* AlBaGeH in P3m1, #156, -1.5% uniaxial deformation along [0001]: DFT (PBEsol) (remark: doubtful) static permittivity 20.6
* wurtzite GaN in P63mc: DFT (PBE) static permittivity 10.8 [experiment: static permittivity = 8.9 (2H)]